{"compound": "gaseous Ti(OMe)4(OMe2)", "method": "PBE0-D3(BJ)", "dipole moment [D]": 1.30, "ε_HOMO [eV]": -7.25, "theoretical HOMO/LUMO gap, ΔEH-L [eV]": 6.65, "ZPE [kJ mol⁻¹]": 653.7, "standard molar entropy S°_m(298 K) [J/(mol K)]": 614, "harmonic ν̃ of the most intense IR band [1/cm]": 1150}